MS1 run on trigonal TlNO2 (P3121) finished: calculated band gap Eg = 2.19 eV
GAM run on TiTa3V8 (P3m1) finished: electronic density of states near the Fermi level (within about 0.4 eV) = 1.383 states/eV per atom
PBEsol+SOC run on L12 FePd3 (Pm-3m) finished: electronic density of states near the Fermi level (within about 0.4 eV) = 1.038 states/eV per atom, largest local magnetic moment (spin contribution) = 3.247 μB, largest absolute orbital contribution to an atom's magnetic moment = 0.073 μB; vs experimental value: ordered moment 2.7 μB (Cu3Au type, for Fe)
DFT-PBEsol run on antiperovskite Sr3SnO (Pm-3m), Si substituting for Sn, 1 in 7 finished: ΔE_sub = 1.10 eV
DFT-PBEsol run on NbRu2Al (Fm-3m), Ga substituting for Ru, 1 in 16 finished: electronic density of states near the Fermi level (within about 0.4 eV) = 0.341 states/eV per atom
DFT-r2SCAN run on Ti2ZrMoSe8, nanosheet finished: workfunction = 5.59 eV
MACE-MPA-0 (machine-learned potential) run on Hf5Te6Se2 (C2/m) finished: volume per atom = 28.3 Å³/atom
DFT-HSE06 run on triclinic ZrTi2Nb3Ni9 (P1) finished: calculated band gap Eg = 0.00 eV
DFT (LDA) run on SrPd2InSi (P4/nmm), Ca substituting for Sr, 25% Ca finished: electronic density of states near the Fermi level (within about 0.4 eV) = 0.524 states/eV per atom
N12 run on trigonal Pb3Sn3S4Se2 (P3m1), neutral lead antisite on the selenium site (next to 6 Sn), relative to the pure elements, supercell of 36 atoms finished: ΔEf = 2.43 eV
DFT-PBEsol run on Ti4CoBi2 (C2/c), neutral Bi vacancy, 28-atom cell (remark: doubtful: it relaxed to a cell whose proportions differ from the given one's by over 8%) finished: electronic density of states near the Fermi level (within about 0.4 eV) = 1.121 states/eV per atom
DFT-r2SCAN run on monoclinic Y6As5Bi (C2/m) finished: calculated band gap Eg = 0.00 eV
DFT-r2SCAN run on rhombohedral HfTiN2 (R-3m), (11-20)-oriented surface, slab thickness = 6.2 Å finished: electronic density of states near the Fermi level (within about 0.2 eV) = 0.538 states/eV per atom
PET-OMat-S (machine-learned potential) run on Cu3AgSi2Se6 (P1) finished: formation energy from the elements = -0.26 eV per atom
DFT-r2SCAN run on trigonal Ru2RhAl3 (P-3m1) finished: cell length a = 4.213 Å, cell parameter along the c axis = 5.156 Å, density = 8.085 g/cc, average nearest-neighbour interatomic distance = 2.574 Å, min. internuclear distance = 2.572 Å
DFT-HSE06 run on trigonal GeSb4S7 (P-3m1), neutral sulfur-site vacancy (site 1 of 4), 36-atom host supercell finished: calculated maximum gap around the Fermi energy = 0.907 eV, calculated energy of the lowest unoccupied state relative to the highest occupied state = 0.907 eV
optPBE-vdW run on 2H-Ag, substitutional lithium impurity, doped with 6.25% lithium finished: electronic density of states near the Fermi level (within about 0.4 eV) = 0.287 states/eV per atom
DFT-HSE06 run on tetragonal CeCoGeH (P4/nmm), (100)-oriented surface, slab thickness = 9.9 Å finished: EA = 3.18 eV
DFT (LDA) run on hexagonal Mg3Ir2RhIn3 (P-62m) (remark: doubtful: it includes the strain energy of another functional's geometry) finished: formation energy from the elements = -0.33 eV per atom
DFT-PBEsol run on tetragonal ScPt2Si2 (P4/nmm), tin replacing silicon (4-fold site), 1 out of 16 finished: ΔE_sub = 1.16 eV
DFT-HSE06 run on RaNaAgSiS4 (C2) (remark: doubtful: it includes the strain energy of another functional's geometry) finished: ΔH_mix relative to RaAg2SiS4 (I222) and RaNa2SiS4 (I222) = -5.663 meV/atom
rVV10 run on monoclinic Ta2CrSe6 (C2/m) finished: magnetic moment = 0.27 Bohr magnetons per atom
HISS+SOC run on triclinic CsGaCl3 (P-1), (010)-oriented surface, slab thickness = 6.6 Å finished: E_vac − E_VBM = 6.89 eV
DFT-PBEsol run on cubic NbV4In (F-43m), neutral niobium antisite on the indium site, relative to the pure elements, supercell of 24 atoms finished: ΔEf = -0.67 eV
DFT-r2SCAN run on cubic ScRuGa3 (Pm-3m), zinc replacing gallium (14-fold site), 1 out of 18 finished: electronic density of states near the Fermi level (within about 0.4 eV) = 0.346 states/eV per atom
DFT-PBEsol run on rhombohedral InAl4P3Sb2 (R3m), (11-20)-oriented surface, slab thickness = 8.2 Å finished: E_vac − E_VBM = 5.13 eV
DFT-r2SCAN run on 4H(a)-TaSe2, ruthenium replacing tantalum (site 1 of 3), 1 out of 16 (remark: doubtful: the cells may differ in a second way, such as a distortion that only some of them made, so their differences needn't come from the stated change) finished: electronic density of states near the Fermi level (within about 0.4 eV) = 0.485 states/eV per atom
DFT (LDA) run on orthorhombic Ga8As3Sb5 (Amm2), tellurium replacing antimony (site 3 of 4), 1 out of 10 (remark: doubtful: it includes the strain energy of another functional's geometry) finished: ΔE_sub = 0.15 eV
DFT-PBEsol run on PrSF (P4/nmm) finished: magnetic moment = 0.67 Bohr magnetons per atom
DFT (LDA) run on tetragonal Sc4RhPd3 (P4/mmm), (110)-oriented surface, slab thickness = 4.5 Å finished: electronic density of states near the Fermi level (within about 0.2 eV) = 0.709 states/eV per atom
DFT-PBEsol run on monoclinic CsThS2F (P21/m), (010)-oriented surface, slab thickness = 4.2 Å finished: specific surface energy = 0.51 J m⁻²
DFT-PBEsol run on trigonal Y3Pd2Zn (P-3m1) finished: bulk modulus B = 88 GPa